First-principles data

Ag4 H1 Pt1 in R$\bar{3}$m, #166 by r²SCAN+D4 => total magnetic moment per atom 0.0 Bohr magnetons per atom